First-principles data

With r2SCAN, we obtain for Mg3PdAl3Sn2 [P-62m] a hyperbolic spectral bandwidth Δ(ħω) of 0.00 eV and a mean imaginary dielectric constant ε₂ due to interband transitions at wavelengths of 800 to 2500 nm of 23.
With r2SCAN+rVV10, we obtain for C18H20N4O8 [P-1] a mh* along a of 7.0 m_0.
Calculations on SrAg2AlS4 [I222] with r2SCAN yield a N(EF) of 0.37 per eV per atom.
Calculations on Sr3Ca12Ag [P4/mmm] with r2SCAN yield a plasma frequency of 2.93 eV, an RMS Fermi velocity of 3.40 ×10⁵ m/s, a product of resistivity and mean free path of 21.6 ×10⁻¹⁶ Ω m², a smallest intraband plasma frequency of 2.51 eV, a max. plasma freq. of 3.11 eV and a ρλ product along the best axis of 19.0 ×10⁻¹⁶ Ω m².
With r2SCAN+rVV10, we obtain for C16H12Cl4N2O2 [C2/c] a n(N 2p) per atom summed over filled states of 3.4, a DOS-weighted average of E − E_VBM over occupied N 2p states of -6.58 eV, a n(Cl 3p) per atom summed over filled states of 5.1 and a DOS-weighted average of E − E_VBM over occupied Cl 3p states of -3.79 eV.
With r2SCAN, we obtain for Ni9SiSb2 [P4/mmm] a hyperbolic spectral bandwidth Δ(ħω) of 0.00 eV and a mean imaginary dielectric constant ε₂ due to interband transitions at wavelengths of 800 to 2500 nm of 40.
Calculations on Ta2Fe3Co [R-3m] with r2SCAN yield a shear modulus of 83.9 GPa, a Young's modulus of 221 GPa, a Poisson's coefficient ν of 0.32, a density of 12.4 g/cm3, a bulk modulus −V(∂P/∂V) of 204 GPa and a universal anisotropy factor AU of 0.43.
Calculations on Ba2Zn5Al3 [P-4m2] with r2SCAN yield a NN Zn–Zn separation of 2.61 Å, a NN Al–Al separation of 2.70 Å, a nearest-neighbour Zn–Al distance of 2.70 Å and a nearest-neighbour Ba–Al distance of 3.48 Å.